PET-OMAD-S (machine-learned potential) predicts that hexagonal SiSn in P-6m2, hexagonal has a single-crystal elastic constant C44 of 26.12 GPa, a Poisson's ratio (Hill) of 0.278, an empirically estimated Vickers hardness of 4.487 GPa, an isotropic aggregate V_P of 4.615 km s⁻¹, a speed of sound (shear waves, polycrystal) of 2.558 km s⁻¹ and a Debye temperature from elastic constants of 283.4 K. optB88-vdW predicts that rhombohedral CdZnSe₂ in R3m, rhombohedral (remark: without LO-TO splitting) has a highest phonon wavenumber at q = 0 (without LO–TO splitting) of 201 1/cm.